Simulation summary

According to r2SCAN with HSE06 band edges, Si on C's site in Mg2C3 (C2/m) (site 2a at 0 0 0) has a number of unpaired electrons per defect of charge 0 of 0.00, a number of unpaired electrons per defect of charge -1 of 1 and a number of unpaired electrons per defect of charge -2 of 0.00. At the r2SCAN level, a self-trapped hole (STH) in sodium gallium oxide Na8Ga2O7 (#14) shows an E_trap of 0.78 eV, a level position above the VBM of 2.06 eV and an energy cost of the lattice distortion of 1.28 eV. At the r2SCAN level, the (10-10) face of lanthanum chromium germanide LaCrGe3 (#194) (terminated by Ge over La) shows an electron work function of 3.89 eV. According to r2SCAN+rVV10 with HSE06 band edges, Ga vacancy in Ga5As3Se3 (Pmm2) (site 1a at 0 0 0, in the growth that favours it most) (remark: further charges may be stable) has a formation energy with the Fermi level at midgap of 1.78 eV.